{"compound": "alpha-Al2O3", "system": "Si_Al–Si_Al pair, charge -1, spin 1/2, about C3 symmetry", "method": "r2SCAN on HSE06 geometries", "remark": "this charge is never the stable one", "spin population summed over all Al atoms [electrons]": 0.06, "spin population summed over all O atoms [electrons]": 0.42, "spin population summed over all Si atoms [electrons]": 0.52}